First-principles data

| Formula | Symmetry | Case | Functional | Remark | Result |
|---|---|---|---|---|---|
| K₂AuSb | Cmcm | Cd-on-Au substitution, 1 in 8 | DFT-HSE06 | - | theoretical largest gap near EF 1.179 eV; theoretical energy gap between occupied and unoccupied states 0.000 eV |
| FePd6In | P4/mmm | - | DFT-r2SCAN | - | lattice constant a 3.942 Å; cell length c 7.814 Å |
| MgNiSi | P4/nmm | neutral Ni-on-Mg antisite defect, 48-atom cell | r2SCAN+rVV10 | - | electronic DOS in a window of about ±0.4 eV centered on the Fermi energy 0.523 states/eV per atom |
| Ba2PtCu | R3m | Rb substituting for Ba (site 1 of 2), 1 in 14 | DFT-r2SCAN | - | electronic DOS in a window of about ±0.4 eV centered on the Fermi energy 0.667 states/eV per atom |
| Ir3InAl2 | P4/mmm | neutral Ir vacancy (8-fold site), 24-atom cell | DFT-r2SCAN | - | mean radial displacement of the defect's first coordination shell (positive outward) -0.029 Å; maximum host-atom displacement Δr_max 0.029 Å |
| iridium trifluoride | R3̄c | (112̄0) facet, 9.9 Å film | HISS+SOC | doubtful: it includes the strain energy of another functional's geometry | E_surf 1.31 J m-2 |
| ordered In₀.₂Ga₀.₈As | Cm | (010) facet, 8.1 Å film | DFT-PBEsol | - | electron affinity (EA) 4.00 eV |
| Ta₃WC₃ | R3m | - | DFT-HSE06 | - | theoretical band gap Eg 0.00 eV |
| uranyl fluoride | R3̄m | sheet, 1 layer | SOGGA | - | valence band maximum below the vacuum level 8.69 eV |
| Ti₂MoC₂Si | P6₃mc | neutral C vacancy (next to 6 Ti), 48-atom cell, from the pure elements | DFT-r2SCAN | - | formation energy E_f 2.21 eV |
| ordered Mg₀.₅Hg₀.₅Se₀.₅Te₀.₅ | Pmm2 | neutral Mg vacancy, 32-atom cell, from the pure elements | DFT-r2SCAN | doubtful | formation energy E_f 4.08 eV |
| Ag₂HgGeSe₃Te | Cm | (010) facet, 12.6 Å film | DFT-r2SCAN | - | average nearest-neighbor distance 2.489 Å; extent of the slab's atomic coordinates along the surface normal 12.47 Å; minimum atomic pair distance r_min 2.296 Å |
| HfSnO₄ | I4₁/amd | - | DFT-r2SCAN | - | formation energy from the elements -2.62 eV/atom |
| Y2RhNiAl | - | (100) film, about 8 Å thick (on the ordered crystal's own axes) | DFT-PBEsol | - | electronic DOS in a window of about ±0.2 eV centered on the Fermi energy 0.864 states/eV per atom |
| K3NaP2O6F2 | P-3m1 | neutral F interstitial, 42-atom cell | DFT-r2SCAN | doubtful | net spin magnetic moment per cell 1 Bohr magnetons |
| filled skutterudite YRu₄P₁₂ | - | - | DFT (LDA) | - | electronic DOS in a window of about ±0.4 eV centered on the Fermi energy 0.185 states/eV per atom |
| NbPo2H | R3m | sheet, 2 layers | MS-B86bl | - | theoretical minimum vertical band gap 1.363 eV |
| Ba₆Pt₂Au | P3̄1m | (101̄0) facet, 13.7 Å film | DFT-HSE06 | - | E_vac − EF 2.26 eV |
| CaMnF6 | Fm-3m | (001) surface, 12.1 Å film | DFT-r2SCAN | - | valence band maximum below the vacuum level 8.87 eV |
| HfWSi | Pnma | neutral W vacancy, 24-atom cell | r2SCAN+SOC | - | electronic DOS in a window of about ±0.4 eV centered on the Fermi energy 0.336 states/eV per atom |
| Mg₂Pd₄Sn₃ | - | (001) film, about 9 Å thick ({0001} on the underlying hexagonal axes), with Ga for the outermost Sn | HSE12s | - | E_vac − EF 4.57 eV |
| Ba₃Ti₄O₉ | R3̄m | Cs-on-Ba substitution (12-fold site), 1 in 6 | DFT-r2SCAN | - | lattice constant a 5.670 Å; cell length c 22.96 Å; mean distance between the dopant and its 12 nearest neighbours 2.985 Å; atomic volume change ΔΩ/Ω0 0.826 % |
| Lu₄Hf₃O₁₂ | P1̄ | Se-on-O substitution (site 6 of 6), 1 in 24 | DFT-r2SCAN | - | theoretical largest gap near EF 3.745 eV; theoretical energy gap between occupied and unoccupied states 3.745 eV |
| Ba₂Mg₆Ge₃ | P31m | Ga-on-Ge substitution, 1 in 9 | DFT-HSE06 | - | electronic DOS in a window of about ±0.4 eV centered on the Fermi energy 0.321 states/eV per atom |